DFT results

compound; space group; functional; shear modulus [GPa]; Young's modulus [GPa]; Poisson ratio; density [g/cm³]; hydrostatic bulk modulus [GPa]; universal anisotropy index
tetragonal NbO6Sr2Zr; P4/mmm; DFT (r2SCAN); 90.7; 232; 0.28; 5.50; 175; 0.49
orthorhombic AgAlY2; Pmma; DFT (r2SCAN); 30.0; 78.6; 0.31; 5.48; 67.9; 0.97
tetragonal AlFePt6; P4/mmm; DFT (r2SCAN); 95.0; 253; 0.33; 17.7; 249; 0.31
Mn2Ti3Sn(PO4)6; R3; r2SCAN+U; 57.2; 151; 0.32; 3.43; 137; 0.08
rhombohedral BS4Se3Y8; R-3m; DFT (r2SCAN); 55.1; 136; 0.24; 5.09; 86.8; 0.69
tetragonal CoNiTi4; P4/mmm; DFT (r2SCAN); 71.7; 185; 0.29; 5.93; 146; 0.17
AgCuCdSiSe4; I-4; DFT (r2SCAN); 19.7; 53.3; 0.35; 5.44; 60.7; 0.73
orthorhombic InSr2; Pnma; DFT (r2SCAN); 11.6; 29.6; 0.28; 4.08; 21.5; 0.82
HfZrCr4; F222; DFT (r2SCAN); 61.8; 143; 0.16; 8.18; 69.8; 0.12
Ca2LaNbO6; P21/c; DFT (r2SCAN); 62.4; 162; 0.30; 4.86; 132; 0.23
orthorhombic In4Pd5Sr2; Fmmm; DFT (r2SCAN); 25.9; 69.9; 0.35; 7.74; 73.1; 0.69
trigonal AgCrF6Mg; P-31c; r2SCAN+U; 18.9; 51.1; 0.35; 4.08; 50.8; 1.1
tetragonal Br7Cs3Sn2; I4/mmm; r2SCAN+rVV10; 7.3; 19.3; 0.33; 4.08; 18.7; 4.2
tetragonal Bi2CaSn; P4/mmm; r2SCAN+rVV10; 13.4; 36.6; 0.37; 8.03; 46.0; 3.8
Ba2Au3InGa4; P-4m2; DFT (r2SCAN); 27.0; 71.1; 0.32; 8.95; 64.9; 0.61
Hf3ZrRh2; P4mm; DFT (r2SCAN); 60.1; 159; 0.33; 12.3; 152; 0.22